KS₆Br in P1̄, No. 2; r²SCAN+rVV10; exfoliation energy 10.7 meV/Å²; exfoliation energy 26 meV/atom; exfoliation energy from a better stacking 13.9 meV/Å²; layer ionisation energy 6.05 eV
NbRh in P2/m, (10-1) surface, ending in half a plane of Nb over Rh; DFT (r2SCAN); surface energy 2.45 J/m²
Nd₃Au₃Bi₄ in I4̄3d, No. 220, (100) slab, top layer NdAu, then 2 Bi, from the bulk band edges; r²SCAN+rVV10 (remark: 4f levels left out); ionization potential 4.30 eV
CsEuBr₃ in Pnma, No. 62, (010) slab, top layer CsBr, then Br, from the bulk band edges; hybrid DFT (HSE06); ionization potential 4.23 eV
ordered Hf₀.₅Zr₀.₅O₂ in Pc, No. 7, O self-interstitial paired with Hf-site Si, long-range-ordered alloy; DFT (r2SCAN); transition level above valence band (+2/0) 0.42 eV; transition level above valence band (0/-2) 1.41 eV
MgHfRhIn in P4mm, (100) surface, ending in half a plane of MgHf over RhIn; DFT (r2SCAN); outer atoms move out from slab middle (Mg) -0.03 Å; outer atoms move out from slab middle (Hf) -0.24 Å
SrAgAl₆ in P4/mmm, No. 123, (102) slab, top layer Al, then Al and Al; DFT (r2SCAN); outer atoms move out from slab middle (Al) -0.47 Å
CuScS₂ in P3m1, No. 156, S-site Cl, 1a (0, 0, 0.62); hybrid DFT (HSE06); transition level above valence band (+1/0) 1.86 eV; transition level below conduction band (+1/0) 0.04 eV
ordered W₀.₂₅Mo₀.₇₅ in Fm3̄m, No. 225, (111) slab, top layer a half layer of Mo, then Mo and W; DFT (r2SCAN); tensile surface stress averaged over directions 2.3 N/m
CaCrO4 in I41/amd, Ca vacancy; r²SCAN with HSE06 band edges; unpaired electrons (charge +2) 0.00; unpaired electrons (charge +1) 1; unpaired electrons (charge 0) 0.00; unpaired electrons (charge -1) 1; unpaired electrons (charge -2) 0.00
sapphire (Al₂O₃), O-site N; r²SCAN with HSE06 band edges (remark: further charges may be stable); unpaired electrons (charge +3) 0.00; unpaired electrons (charge +2) 1; unpaired electrons (charge 0) 1; unpaired electrons (charge -1) 0.00
SbN₂F₅ in Immm, No. 71, (011) slab, top layer N, then N, from the bulk band edges; hybrid DFT (HSE06); electron affinity 5.39 eV
AgHg₂BS₄ in Pmn2₁, No. 31, (010) slab, top layer 2 S, then 2 Hg, from the bulk band edges; DFT (r2SCAN); ionization potential 5.96 eV
CuAlSnSe4 in I-4, Co on Sn's site, in the growth that favours it most; r²SCAN+rVV10 with HSE06 band edges; formation energy with Fermi level in mid gap 1.18 eV
HgₓMg₁₋ₓTe (x = 0.886) in F4̄3m, No. 216, random alloy; hybrid DFT (HSE06); calculated band gap 0.28 eV
Tl₆SCl₄ in P4/mnc, No. 128, (001) slab, top layer a half layer of Cl, then Tl, from the bulk band edges; hybrid DFT (HSE06); ionization potential 5.46 eV
La₂Ni₂O₅ in C2/c, No. 15; r²SCAN+U; volume 12.7 Å³ per atom
ZB InP, P-site Se paired with P-site O; DFT (r2SCAN) (remark: the host may rearrange around O_P–Se_P(0)); transition level above valence band (+2/0) 0.63 eV
La₂YRhO₆ in P2₁/c, No. 14, antisite Rh on the Y sublattice, at the chemical potential limit most favorable to the defect; r²SCAN with HSE06 band edges (remark: further charges may be stable); formation energy with Fermi level in mid gap 0.05 eV
Sc2VIr5B2 in P4/mbm, (110) surface, ending in half a plane of V over ScIr2; DFT (r2SCAN); outer atoms move out from slab middle (V) -0.01 Å
Mg₂V₄O₉ in C2/c, No. 15; DFT (r2SCAN); volume 9.9 Å³ per atom
CdSn(As₁₋ₓPₓ)₂ (x = 0.75) in I4̄2d, No. 122, random alloy; r²SCAN+rVV10; mean nearest neighbour distances (Cd–As) 2.64 Å; mean nearest neighbour distances (Cd–P) 2.57 Å; mean nearest neighbour distances (Sn–As) 2.60 Å; mean nearest neighbour distances (Sn–P) 2.52 Å
NiPt₂O₆ in P3̄1m, No. 162, (101̄1) slab, top layer O, then O and Pt; DFT (r2SCAN); work function 6.58 eV
Sm2Ti2O5S2 in I4/mmm, N on O's site, site 8g at 0 0.5 0.1; DD-RSH-CAM (remark: further charges may be stable; 4f levels left out); transition level above valence band (+1/-1) 0.05 eV; transition level below conduction band (+1/-1) 2.65 eV
SrCaPdO₃ in C2/m, No. 12, neutral Sr-site vacancy, Sr-rich; DFT (r2SCAN); formation energy 6.75 eV
SrScSi₄N₇ in P6₃mc, No. 186, neutral N-site vacancy, 6c site (0.49, 0.51, 0.74), under N-rich conditions; DFT (r2SCAN); formation energy 4.75 eV
Ca2BiO2(AsO4) in Cmc21, Sn on Bi's site; r²SCAN with HSE06 band edges; unpaired electrons (charge +1) 0.00; unpaired electrons (charge 0) 1; unpaired electrons (charge -1) 0.00
CuAlTeO₆ in P4₂nm, No. 102, (100) slab, top layer 3 O, then CuAlTe, pattern: 2 of 2 that end so, from the bulk band edges; hybrid DFT (HSE06); electron affinity 6.85 eV
TlAgTe in Pnma, No. 62, interstitial H; r²SCAN+rVV10 with HSE06 band edges; transition level above valence band (+1/-1) 0.73 eV; transition level below conduction band (+1/-1) 0.36 eV
MgPd₄Au₃ in I4/mmm, No. 139, (101) slab, top layer a half layer of Au, then Pd and Mg; DFT (r2SCAN); work function 4.70 eV
LiMg₂InSe₄ in Pmn2₁, No. 31, In-site Sn, at the chemical potential limit most favorable to the defect; r²SCAN+rVV10 with HSE06 band edges; formation energy with Fermi level at valence band top (charge +1) -1.29 eV; formation energy with Fermi level at valence band top (charge 0) 0.77 eV; formation energy with Fermi level at valence band top (charge -1) 3.22 eV
AgCoS₂ in R3̄m, No. 166, (101̄4) slab, top layer S, then AgCo, from the bulk band edges; DFT (r2SCAN); electron affinity 4.54 eV